Computed values

formula	method	remark	result
MoO2(100) (P21/c)/Mo5Si3(101) (I4/mcm) junction, coincidence cell 2	r2SCAN+rVV10	-	work of separation 2.42 J/m²; shortest distance across 1.76 Å; contact potential -0.351 eV
NiSi2(110) (Fm-3m)/GeTe(100) (Fm-3m) junction	r2SCAN+rVV10	this method failed a lab check: work of separation	work of separation 0.946 J/m²
P63/m Si3N4(0001) on Fm-3m K2O(111)	r2SCAN+rVV10	-	work of separation 3.15 J/m²; shortest distance across 1.70 Å; interface dipole 7.31 eV
MgBe2N2(0001) (P-3m1)/ZnGeO3(0001) (R-3) junction	r2SCAN+rVV10	-	work of separation 1.53 J/m²; shortest distance across 1.98 Å; interface dipole 0.657 eV